Calculated properties

Q: What does LDA on r2SCAN+rVV10 geometries give for a free-standing (111) film of 6 cation layers cut from polar orthorhombic (Pca21) ZrO2 (polar axis c, with 1 × (OH⁻ added on the positive face and H⁺ added on the negative face), doped with 2 Y for Zr and 1 O vacancy per 46 Å² cell, dopants in the outermost cation layer at the polarization's negative face) (remark: not checked against measurements; includes a lasting rearrangement of the host)?
A: The solution energy (taking up bixbyite Y2O3 and giving off monoclinic ZrO2) is -0.473 eV per Y.